DFT results

Within rev-vdW-DF2, the reaction RhCp(CO)2* → Rh(CO)2* + (Cp)* on Rh(111) precovered with 7.6 CO per nm² (surface cell area 1.57 nm²) (remark: this method missed its lab check on clean surfaces' barriers; DFT didn't follow the whole path; the clean surface's value is doubtful; it binds differently on the clean surface) is found to have a change in transition-state energy from the clean surface, with both energies relative to the gas of 1.40 eV.